DFT results

* Ru on the Sc site at the Σ11 (113)[1-10] symmetric tilt GB in L1_2 Al3Sc, 1.81 solute atoms per nm²: r²SCAN closest Ru-Al approach 2.51 angstrom, closest Ru-Sc approach 2.95 angstrom, net atomic charge of the Ru solute from Bader analysis -2.99 e, normal expansion relative to the clean grain boundary -0.17 angstrom